PET-MAD-S 1.6+D3(BJ) (machine-learned potential) gives BaBiS₂F [P4/nmm, no. 129] a mean atomic volume of 24.5 Å^3/atom.

r²SCAN gives Sr₂Ag₂NiO₂Se₂ (100) [I4/mmm, no. 139] (4.0-Å-thick slab) a magnetization M of 0.18 Bohr magnetons per atom.

r²SCAN gives an Y-for-Pd substitution in PdSe₂ [Pa3̄, no. 205] (substitution level 1/8) an energy of substitution of -2.97 eV.

optPBE-vdW predicts that NbSn₂ (101) [I4/mcm, no. 140] (6.5-Å-thick slab) (remark: doubtful: the cells may differ in a second way, such as a distortion that only some of them made, so their differences needn't come from the stated change) has a vacuum work function of 4.43 eV.

PBEsol predicts that MgSc₂Hf (110) [P4/mmm, no. 123] (4.5-Å-thick slab) has a vacuum work function of 3.41 eV.

r²SCAN predicts that ordered In₀.₂Ga₀.₆Al₀.₂As₀.₆Sb₀.₄ [Cm, no. 8] has a mean nearest-neighbour (NN) distance of gallium for a coordination number of 4 of 2.561 Å and a mean nearest-neighbour (NN) distance of indium for a coordination number of 4 of 2.694 Å.

HSEsol predicts that Li₄ZnN₂ (112̄0) [R3̄m, no. 166] (5.4-Å-thick slab) has a computed VBM–CBM gap of 1.99 eV.

HSE06 predicts that CsCl-type ScPt (110) (6.9-Å-thick slab) has a D(E) averaged from about 0.2 eV below to about 0.2 eV above E_F of 0.576 states/eV per atom.

r²SCAN+SOC gives an Ir-for-Nb substitution (6-fold site) in Nb₃Si₂ [P4/mbm, no. 127] (substitution level 1/18) a D(E) averaged from about 0.4 eV below to about 0.4 eV above E_F of 0.514 states/eV per atom.

mBJ predicts that Li10CuAgO8 [C2/m] has a median photon energy of the optical transitions of 4.791 eV.

PBEsol predicts that SnHg₃S₄ (100) [I4̄2m, no. 121] (15.0-Å-thick slab) has a valence band maximum below the vacuum level of 4.77 eV.

r²SCAN gives a (11-20) film of Ta2VC2 (about 9 Å thick (on the ordered crystal's own axes), with Hf for the outermost Ta) a vacuum work function of 3.02 eV.

optB88-vdW gives the neutral Ba vacancy (10-fold site) in Ba₃InS₄Cl [I4/mcm, no. 140] (36-atom host supercell) a total spin moment m_s of the cell of 1.992 Bohr magnetons and a maximum atom-resolved spin moment of 0.095 Bohr magnetons.

HSE06+D3 gives InAlS₂Se [Cmc2₁, no. 36] an a-axis length of 3.838 Å, a b-axis lattice constant of 19.88 Å, a c-axis length of 6.184 Å, a calculated density of 4.010 g/cc, an average distance from each atom to its closest neighbor of 2.331 Å and a mean nearest-neighbour (NN) distance of indium for a coordination number of 6 of 2.650 Å.

AM05 gives a neutral Sc-on-Ta antisite in ScHf2TaC4 [P2/m] (32-atom cell, from the pure elements) (remark: doubtful: it includes the strain energy of another functional's geometry) a formation energy E_f of 1.28 eV.

HSE06 gives Sb substituting for S in CsHS [I4/m] (1 in 8) (remark: doubtful: the k-mesh, or the interpolation on it, may be too coarse) a computed largest E_g near the Fermi energy of 2.385 eV and a computed HOMO-LUMO energy gap ΔE_HL of 0.000 eV.

r²SCAN+rVV10 predicts that ordered In₀.₈Ga₀.₂P₀.₂As₀.₈ (010) [Cm, no. 8] (8.4-Å-thick slab) has a computed VBM–CBM gap of 1.32 eV.

rVV10 predicts that neutral antisite Te on the Se sublattice (site 1 of 3) in Pt₃SSe₃Te₂ [Cm, no. 8] (27-atom host supercell) has a D(E) averaged from about 0.4 eV below to about 0.4 eV above E_F of 0.315 states/eV per atom.

r²SCAN gives Ti₂Ge (001) [I4/mmm, no. 139] (21.4-Å-thick slab) a specific surface energy of 1.63 J m-2.

WC predicts that Ag substituting for Zn (9-fold site) in LaRh2Zn5 [Immm] (1 in 20) (remark: doubtful: it includes the strain energy of another functional's geometry) has an energy of substitution of 0.52 eV.

HSE06 predicts that a F-for-O substitution (site 1 of 3) in Li₃MnO₄ [Pmn2₁, no. 31] (F doping level: 12.5%) has a computed largest E_g near the Fermi energy of 3.435 eV, a computed HOMO-LUMO energy gap ΔE_HL of 3.435 eV, a total spin moment m_s of the cell of 5 Bohr magnetons and a maximum atom-resolved spin moment of 2.500 Bohr magnetons.

HSE06 gives neutral antisite Ti on the Si sublattice (site 2 of 2) in Ti₂Si₂MoC₅ [R3m, no. 160] (40-atom host supercell) a D(E) averaged from about 0.4 eV below to about 0.4 eV above E_F of 0.202 states/eV per atom.

TASK predicts that Sc₄FeBi [C2/c, no. 15] has a D(E) averaged from about 0.4 eV below to about 0.4 eV above E_F of 0.717 states/eV per atom.

HSE06 gives a Cd-for-Al substitution (site 3 of 4) in GaAl₂N₂As [P3m1, no. 156] (substitution level 1/16) a D(E) averaged from about 0.4 eV below to about 0.4 eV above E_F of 0.053 states/eV per atom.